Computed values

Crystal; Symmetry; System; Functional; Remark; Result
bare Cu(111); -; "reaction [C8H17S]* + HfCl4 → Cl* + [C8H17S]HfCl3 at a full inhibitor layer of 1-octanethiol (bound by OctSH → C8H17S* + ½ H2; 6.1 per nm²), 1.48 nm² cell, gas at 10 Pa"; transition-state theory on rev-vdW-DF2//r²SCAN+rVV10; "not checked against measurements; from a constrained structure, not a true saddle; the final products' energy is unknown; with estimated vibrations"; "log10(net TOF / s⁻¹) at 150 °C, without competing reactions -44.0; log10(net TOF / s⁻¹) at 250 °C, without competing reactions -35.6; log10(net TOF / s⁻¹) at 350 °C, without competing reactions -29.9"
the gas-phase oxidative addition IrCl(CO)2 + SiH2Cl2 → Ir(SiH2Cl)Cl2(CO)2; -; -; ωB97X-D3(BJ); -; Hirshfeld atomic charge q(Ir) in the product 0.15 e
hydroxylated α-cristobalite SiO2(101) with 4.9 single silanols per nm²; -; "etch step (*CH2)2(*O)SiF + CH3F(g) → (*CH2)(*O)SiF2 + *CH2(CH3) (CH3F breaking the Si-C back bond; CH2 in place of two of the site's O neighbours), 1.63 nm² cell"; r²SCAN+rVV10; this method missed its lab check on barriers; "activation energy Ea, referenced to the adsorbed state 3.44 eV; ETS relative to the separated reactants 3.01 eV; reverse barrier 1.85 eV"
AlMe3 adsorbed on bare α-Al2O3(1-102); -; coverage 0.82 per nm², intact; HSE06-D3//r²SCAN+rVV10; "not checked against measurements; counts from the monomer, though the vapour can be largely dimers"; E_slab+ads − E_slab − E_ads,free -2.78 eV
gas-phase dissociative ionization e⁻ + GaCl2(SMe) → GaCl(SMe) + Cl⁺ + 2 e⁻; -; -; r²SCAN-D4//ωB97X-D3(BJ); not checked against measurements; thermochemical threshold Eth(0 K) 17.21 eV
interfacial Mg at coincident Mo(001)/TiN(001); -; one solute atom per 0.79 nm², matched at 8:9 surface cells, rotated by 45°, TiN strained by -0.7% and -0.7%; r²SCAN; "this method missed its lab check; an idealized interface, with no sites tried inside the TiN"; "change in ideal work of separation per segregant atom, Rice-Wang thermodynamic model, segregant on the Mo fracture surface (negative if embrittling) -1.38 eV; ΔW_sep per unit area, solute staying with the Mo slab on separation -0.28 J/m^2"
wurtzite CdS; P63mc, hexagonal; interstitial O (O_i); HSE; "a lower state may be missing; this method missed its lab check"; "maximum stable charge state 1 e; lower limit of the stable charge states 0.00 e"
solid Fe(C4H6)(CO)3 (C4H6 has SMILES C=CC=C); -; molecular crystal, space group P212121; PBE0-D4//rev-vdW-DF2; the same calculation in rev-vdW-DF2 missed its lab check on differences between like compounds; "static-lattice sublimation energy 63.8 kJ mol⁻¹; enthalpy of sublimation at 298 K 58.4 kJ mol⁻¹; D4 term of the sublimation energy excluding zero-point and thermal effects 67.1 kJ mol⁻¹"
one Cu atom on the otherwise adsorbate-free, distorted (100) surface of cubic TaN; -; -; RPBE; "the same calculation in r2SCAN+rVV10 missed its lab check on metal adatoms; a soft, vacancy-free slab, unlike the real crystal"; adatom adsorption energy, E_ads = E(slab+atom) − E(slab) − E(atom) -1.767 eV
bare Mo(110); -; "reaction SiMe2(C2H4CF3)(NMe2) → C7H15F3NSi* + H* (by C-H scission; SiMe2(C2H4CF3)(NMe2) = (dimethylamino)dimethyl(3,3,3-trifluoropropyl)silane), 1.12 nm² cell, gas at 10 Pa"; transition-state theory on rev-vdW-DF2//r²SCAN+rVV10; "this method missed its lab check on sticking probabilities; assumes that the H is carried off"; "log10(net TOF / s⁻¹) at 150 °C, without competing reactions 4.3; log10(net TOF / s⁻¹) at 250 °C, without competing reactions 4.2; log10(net TOF / s⁻¹) at 350 °C, without competing reactions 3.7; log10(net TOF / s⁻¹) at 450 °C, without competing reactions 2.9"
Si0.5Ge0.5(100)-(2×1), with one H on each dimer atom; -; etch step (*Ge)2(*SiH)GeH + HF(g) → (*Ge)(*SiH)GeHF + *GeH (HF breaking the Ge-Ge back bond), 1.22 nm² cell; HSE06-D3(BJ)//r²SCAN+rVV10; "not checked against measurements; one random arrangement of the alloy"; "E_ads before reaction (negative = bound) -0.18 eV; reaction energy from the separated reactants to the product 0.49 eV"
InGaZnO4 with an amorphous structure; -; "O atom (bonded to 1 In and 2 Ga; to 3 Ga without the defect; 2.56 Å from the defect) at interstitial H (charge -1; as H on metal; nearest metals Ga at 1.5 Å, Zn at 2.3 Å, Ga at 2.5 Å, Ga at 2.9 Å and Zn at 3.0 Å)"; r²SCAN; "not checked against measurements; a learned potential made the glass; the structure isn't a minimum in HSE06; usually not the lowest form at this charge; without the cell's charged background, about 0.2 eV higher per unit of positive charge; with the core hole its sign may differ"; "initial-state oxygen 1s core-electron binding energy minus its mean value in the film without defects -0.26 eV; initial-state O 1s core-level binding energy shift relative to the same atom in the defect-free structure -0.31 eV"
Sn_W–V_Se complex in free-standing monolayer 2H-WSe2; -; -; r²SCAN+rVV10; not checked against measurements; formation energy when neutral (from α-Sn, bcc W and solid Se) 5.84 eV
amorphous In-Ga-Zn oxide (In:Ga:Zn = 4:2:3); -; "Ga atom (neighbours O at 1.82, 1.85 and 1.87 Å; nearest metal In at 3.10 Å; 1.72 Å from the defect) with the most spin in its sphere at an O vacancy (charge +1; the missing O was bonded to 1 In, 1 Ga and 1 Zn; nearest metals Ga at 1.7 Å, In at 2.3 Å, Zn at 2.4 Å, In at 2.9 Å and Zn at 3.2 Å)"; LAK on r²SCAN geometries; "not checked against measurements; a learned potential made the glass; it may ionize in a larger cell; the isotropic part lacks core polarization; this form is never the stable one in HSE06"; "Ga-69 isotropic HFCC 1768 MHz; principal value of A(⁶⁹Ga) with the smallest magnitude 1702 MHz; intermediate-magnitude ⁶⁹Ga A-tensor principal component 1705 MHz; largest-magnitude principal component of the gallium-69 hyperfine interaction 1898 MHz"
diamond (C); -; substitutional Cu impurity (Cu_C), in its lowest form at each charge; DD-r²SCAN; -; "charge-state -2 relaxation volume, Fermi level pinned to the valence band edge 9.7 Å³; relaxation volume for q = -2, EF at the CBM 8.0 Å³; gradient of formation energy against tensile biaxial strain, (001) plane, charge -2, p-type limit (EF at VBM) -507 meV/%; lowest slope of formation energy vs. tensile strain among defect orientations, uniaxial stress along [110], charge -2, Fermi level at the valence band maximum -294 meV/%; upper limit over orientations of the formation energy vs. tensile strain slope, uniaxial stress along [110], charge -2, Fermi energy at the valence band edge -208 meV/%"
gas-phase reaction AuMe(CO) → AuMe + CO; -; -; a collision-limit estimate on ωB97M(2)//PBE0-D3(BJ); not checked against measurements; "log10 k∞ (s⁻¹), upper bound, 200 °C 1.8; log10 k∞ (s⁻¹), upper bound, 300 °C 4.5; log10 k∞ (s⁻¹), upper bound, 400 °C 6.4"